mBEEF run on BaSrSn₂N₄ (space group I-4) (remark: doubtful: the cell and its end members may not have kept one structure) finished: formation energy referenced to the I-42d phases of BaSnN₂ and SrSnN₂ = 9.192 meV/atom